* Ga5AlAs2Sb4 (space group Cm), neutral Ga vacancy (site 5 of 5), 36-atom cell: DFT-PBEsol calculated highest occupied to lowest unoccupied eigenvalue gap 0.000 eV
* WIrO6 (space group Fm-3m), Mo substituting for W, 1 in 4: DFT-r2SCAN (remark: doubtful: the cells may be in different spin or electronic states, so their differences needn't come from the stated change) electronic density of states near the Fermi level (within about 0.4 eV) 0.405 states/eV per atom
* Zr5Ru (space group P4/mmm), titanium dopant on a zirconium site (site 3 of 3), substitution level 1/20: DFT-r2SCAN lattice parameter a 3.256 Å, c 11.89 Å, average distance from the dopant site to its 12 nearest neighbors 3.159 Å, volumetric strain based on volume per atom -1.066 %
* FeB4 (space group Pnnm), aluminum dopant on an iron site, substitution level 1/8: DFT (LDA) electronic density of states near the Fermi level (within about 0.4 eV) 0.351 states/eV per atom
* In4BiTe3 (space group I4/mmm), neutral In vacancy (next to 1 Bi and 5 Te), 32-atom cell: HISS electronic density of states near the Fermi level (within about 0.4 eV) 0.269 states/eV per atom
* Ta11Ru (space group Immm), (001) surface, 13.7 Å film: DFT-PBEsol surface formation energy 2.78 J m-2
* In4Al4P3As5 (space group Cm), Cd substituting for In (site 2 of 4), 1 in 8: DFT-PBEsol substitution energy E_sub 0.72 eV
* Mg4CuGa(001) surface (space group C2/c), d_slab = 4.8 Å: DFT-HSE06 electronic density of states near the Fermi level (within about 0.2 eV) 0.353 states/eV per atom